phonons alone in r2SCAN, at 300 K gives YbCuBi [P63mc] a mean free path of electrons at 300 K in r2SCAN of 21.2 nm.

r2SCAN predicts that trigonal In₂Mg₃P₄ [P-3m1, no. 164] has a volume of 22.6 Å³ per atom.

r2SCAN predicts that orthorhombic Ni₂Si₅P₇ [Imm2, no. 44] has a formation energy of -0.26 eV per atom.

r2SCAN gives Zr3TiO8 [P1] a largest coupling of a longitudinal thickness vibration of 3.7 %, a largest longitudinal piezoelectric strain coefficient of 8.8 pC/N, a largest longitudinal piezoelectric stress coefficient of 1.60 C/m², a largest transverse coefficient e31,f of a clamped film of 1.61 C/m², a largest longitudinal piezoelectric voltage coefficient of 38.3 mV m/N and a largest harvesting figure e31,f²/ε of 11.4 GPa.